Simulation summary

Compound, Case, Functional, "Δz(SiH, t = 107.41 fs) [Å]"
"initially bare Si(111), with adatoms and rest atoms (2×2), then modified (added H: 2.6 per nm²)", "recoil ejection of SiH from the surface, single 8.937 eV recoil event, entire SiH fragment knocked perpendicularly away from the surface, initially held by 3 Si–Si bonds with its Si atom 2.86 Å lower than the highest atom, lateral cell area 1.54 nm², 0 K", r2SCAN molecular dynamics, 3.51